DFT results

hexagonal GaInS3 (P6_1), vanadium incorporated on the gallium sublattice, 1 in 6 | r2SCAN | lattice constant a 6.791 Å | lattice constant c 18.06 Å | mean distance from the doped site to its 4 nearest neighbours 2.297 Å | change in volume per atom 0.491 %
triclinic Ga3PdSr3 (P-1), neutral V(Pd) defect, 28-atom cell, from the pure elements | HSE06 (remark: doubtful: it includes the strain energy of another functional's geometry) | defect formation energy 2.23 eV
rhombohedral CuSrBaGe (R3m) | PBEsol | volume 33.7 Å³/atom
trigonal Sn2Hf2S5Se3 (P3m1), neutral V(S) defect (site 5 of 5), 48-atom cell | rVV10 (remark: doubtful: the moment doesn't fit the electron count, so bands are partly filled on this k-mesh) | net spin moment of the cell 1.149 μB | largest spin moment on one atom 0.128 μB
rhombohedral PdMnTe2 (R3m), sheet, 1 layer | LDA | density of states within about 0.2 eV of the Fermi level 0.551 states/eV per atom | spin polarisation near the Fermi level 45.24 % | largest spin moment on one atom 3.592 μB
Zr2Ti3RuN6 (C2/m) | r2SCAN | volume 10.5 Å³/atom
tetragonal CrLiKO4 (I-4) | PET-MAD-S 1.6 (machine-learned potential) | lowest optical phonon at the zone centre (negative if imaginary) 28.90 cm⁻¹
CoAg2Al2 (I4mm), (110) surface, 14.6 Å film | vdW-DF2 (remark: doubtful) | work function 4.85 eV